Calculated properties

When one-dimensional long-period superstructure Cu₃Pd (P4/mmm) (pressurized to 1.5 GPa) is calculated with WC, the D(E) averaged from about 0.4 eV below to about 0.4 eV above E_F is 0.302 states/eV per atom. We ran rev-vdW-DF2 on BN₂Sb (P-6m2) and found that its D(E) averaged from about 0.4 eV below to about 0.4 eV above E_F is 0.207 states/eV per atom.